Computed values

atomic H adsorbed on Ru(0001) precovered with 2.9 CH2CHCH2 per nm², 1.02 nm² cell by RPBE//rev-vdW-DF2 (remark: the same calculation in rev-vdW-DF2 missed its lab check on clean surfaces) → E$_f$ [reference species: H$_2$(g)] -0.34 eV, adsorption energy relative to that on the clean surface (positive = destabilized) 0.14 eV
O interstitial near the amorphous HfO$_2$/amorphous In$_3$GaZn$_2$O$_8$ interface, 5.8 Å into the amorphous In3GaZn2O8 from interface 2, bonded to 1 O at charge +2, bonded to 1 Ga + 2 In + 1 Zn at charge -2, Fermi level at the VBM of amorphous In3GaZn2O8, against O2 molecules by hybrid DFT (HSE06) (remark: one site in one model; the defect moves or rebonds away from this site; its depth differs with its charge; not checked against measurements) → formation energy, charge state -1 3.07 eV
atomic Al adsorbed on Al-terminated Al3Ti(110) precovered with 17.1 Al per nm², 1.4 nm² cell by optB88-vdW//rev-vdW-DF2 (remark: the same calculation in rev-vdW-DF2 missed its lab check on clean surfaces; the surface itself rearranges; the layer rearranges into a higher form than its reference, and a lower one may exist) → ΔE$_f$ (reference: Al(s)) 0.07 eV, adsorption energy relative to that on the clean surface (positive = destabilized) 0.08 eV
Ni(tmeda)Cl adsorbed on Al-terminated NiAl(100), tmeda: tetramethylethylenediamine by RPBE//rev-vdW-DF2 (remark: the same calculation in rev-vdW-DF2 missed its lab check) → E$_{form}$ (ref. Ni(s), CH$_4$(g), NH$_3$(g), HCl(g), H$_2$(g)) 4.80 eV
interstitial H near the Si$_2$N$_2$O/Si(001) interface, 1.3 Å from interface 2 into the Si, 2×Si bonds at Q = +1, 1×Si bonds at Q = -1, E$_F$ at Si valence-band top, chemical potential from the isolated H$_2$ molecule by DFT (r2SCAN) (remark: one site in one model; not checked against measurements) → formation energy, charge state +1 0.42 eV, formation energy, charge state 0 1.01 eV, formation energy, charge state -1 1.30 eV
N on Si's site near the interface of pseudomorphic Si0.75Ge0.25 on Si(001), 3.1 Å into the Si0.75Ge0.25 from interface 1, at a site bonded to 4 Si, Fermi level at the VBM of Si0.75Ge0.25, against N2 molecules and Si by hybrid DFT (HSE06) (remark: one site in one model; not checked against measurements) → formation energy, charge state +1 1.47 eV, formation energy, charge state 0 1.57 eV, formation energy, charge state -1 2.16 eV
As vacancy in the interfacial region between HfO$_2$ and the In-terminated InAs(001) substrate, 1.9 Å into the InAs from interface 1, the upper cation-terminated (001) face of InAs against HfO2, at a site bonded to 4 In, Fermi level at the VBM of InAs, against grey As by DFT (r2SCAN) (remark: one site in one model; not converged with the cell's size; not checked against measurements) → formation energy, charge state +1 2.27 eV
a-In-Zn-O (In:Zn = 1:5) containing an F_i defect, site where it relaxes to a fluoride ion in the -1 charge state, d(F–Zn) = 1.96, 2.04, 2.10 Å, E$_F$ = E$_C$, μ_F = ½E(F$_2$) by HISS (remark: a learned potential made the glass; not checked against measurements; one site in one model) → formation energy of the defect in the -1 charge state -3.39 eV
O-site vacancy in 5:1 In:Hf amorphous oxide (cation atomic ratio), averaged across sites, E$_F$ at the CBM, relative to half the O$_2$ energy by DFT (r2SCAN) (remark: a learned potential made the glass; not checked against measurements) → formation energy of the defect in the +2 charge state 2.56 eV
substitutional Si on the C site near the SiO$_2$/4H-SiC(1-100) interface, 1.0 Å into the 4H-SiC from interface 2, at a site bonded to 4 Si, Fermi level at the VBM of 4H-SiC, against Si and graphite by hybrid DFT (HSE06) (remark: one site in one model; its rebonding leaves an atom further out short of a bond; not checked against measurements) → formation energy, charge state +2 3.45 eV
O interstitial near the amorphous HfO$_2$/monolayer WSe$_2$ interface, 0.2 Å into the monolayer WSe2 from interface 1, bonded to 1 Hf + 1 Se at charge 0, bonded to 3 Hf at charge -2, Fermi level at the VBM of monolayer WSe2, against O2 molecules by HSE06+D3(BJ) (remark: one site in one model; the defect moves or rebonds away from this site; its depth differs with its charge; not checked against measurements) → formation energy, charge state -2 -0.93 eV
SiH$_3$SiH$_2$ on CoSi(100) with mixed Co/Si termination and an iPr-amd precoverage of 1.3 per nm², 1.56 nm² cell, iPr-amd: N,N'-diisopropylacetamidinate by rev-vdW-DF2 (remark: this method missed its lab check on clean surfaces) → E$_{form}$ using SiH$_4$ gas and H$_2$ gas as references -2.54 eV
Pt(C$_2$H$_4$)F$_5$ on Pt(111) by rev-vdW-DF2 (remark: this method missed its lab check; some starts fell apart, so it may be short-lived) → E$_{form}$ using solid Pt and CH$_4$, HF and H$_2$ gases as references 5.58 eV
SiH3SiH2 adsorbed on Si-terminated IrSi(011) (axes b < a < c) precovered with 5.1 F per nm², 1.57 nm² cell by RPBE//rev-vdW-DF2 (remark: the same calculation in rev-vdW-DF2 missed its lab check on clean surfaces; a bond is so stretched that an adsorbate may be little more than its pieces) → E$_{form}$ using SiH$_4$ gas and H$_2$ gas as references -0.71 eV
NH$_2$NH on Rh(211) in the presence of preadsorbed EtCp (1.7 ligands/nm²), lateral cell area: 1.78 nm² by RPBE//rev-vdW-DF2 (remark: the same calculation in rev-vdW-DF2 missed its lab check on clean surfaces) → E$_{form}$ using NH$_3$ gas and H$_2$ gas as references 1.41 eV
CH$_3$C(C)(O)O on Ir(100) by optB88-vdW//rev-vdW-DF2 (remark: the same calculation in rev-vdW-DF2 missed its lab check) → formation energy (gas-phase references: CH$_4$, H$_2$O, H$_2$) 3.49 eV
substitutional indium (In_Hf) near the interface in an amorphous HfO$_2$-on-InGa$_3$Zn$_2$O$_8$ stack, both layers amorphous, 5.7 Å into amorphous HfO$_2$ from interface 1, site bonded to 7 O, E$_F$ at the VBM of amorphous InGa$_3$Zn$_2$O$_8$, vs tetragonal In and hcp Hf by hybrid DFT (HSE06) (remark: one site in one model; a hybrid's energy for a metal is a doubtful reference; not checked against measurements) → formation energy, charge state +1 6.12 eV, formation energy, charge state 0 8.24 eV, formation energy, charge state -1 9.46 eV
Mo_Si near the amorphous SiO$_2$/MoS$_2$ monolayer heterointerface, 3.1 Å into the amorphous SiO2 from interface 2, at a site bonded to 4 O, Fermi level at the VBM of monolayer MoS2, against bcc Mo and Si by r²SCAN+rVV10 (remark: one site in one model; includes a wider rearrangement of the stack; the defect moves or rebonds away from this site; not converged with the cell's size; not checked against measurements) → formation energy, charge state -1 6.45 eV
CH$_3$CCHCCH$_3$ on the Al/Cu-terminated (101) facet of the θ phase of CuAl$_2$ by optB88-vdW//rev-vdW-DF2 (remark: the same calculation in rev-vdW-DF2 missed its lab check; the surface itself rearranges) → E$_{form}$ using CH$_4$ gas and H$_2$ gas as references 4.78 eV
V_O+H complex in a-GaZnO with Ga:Zn = 5:1, average for 5 sites, each surrounded by 2 Ga and 1 Zn, Fermi energy at the conduction band edge, chemical potentials set by ½O$_2$ and ½H$_2$ by hybrid DFT (HSE06) (remark: a learned potential made the glass; not checked against measurements; at some sites another trap is over 1 eV lower) → formation energy of the defect in the -1 charge state 4.19 eV
zirconium disilicide (ZrSi$_2$) (space group #63), V$_{\mathrm{Si}}$[0], chemical potentials bounded by the elemental phases or spontaneous vacancy formation, competing compounds not considered by optB86b-vdW on r²SCAN geometries (remark: not checked against measurements) → E$_f$ (Zr-rich) 0.02 eV, E$_f$ (Si-rich) 1.02 eV
an O vacancy in amorphous In-Ga-Zn oxide (In:Ga:Zn = 2:1:2), mean over 5 sites with 2 In + 1 Ga + 1 Zn around the O site, Fermi level at the conduction band minimum, against ½O2 by hybrid DFT (HSE06) (remark: a learned potential made the glass; not checked against measurements) → formation energy of the defect in the +2 charge state 2.62 eV
atomic H adsorbed on Si-terminated CoSi2(111) precovered with 0.7 iPr-dad per nm², 1.49 nm² cell, iPr-dad: 1,4-diisopropyl-1,4-diazabutadiene by RPBE//rev-vdW-DF2 (remark: the same calculation in rev-vdW-DF2 missed its lab check on clean surfaces) → E$_f$ [reference species: H$_2$(g)] -0.23 eV
a-Ga-Zn-O (Ga:Zn = 1:2) containing an F_i defect, site where it relaxes to a fluoride ion in the -1 charge state, d(F–Zn) = 1.91, 2.11, 2.32 Å, E$_F$ = E$_C$, μ_F = ½E(F$_2$) by hybrid DFT (HSE06) (remark: a learned potential made the glass; not checked against measurements; one site in one model) → formation energy of the defect in the -1 charge state -3.89 eV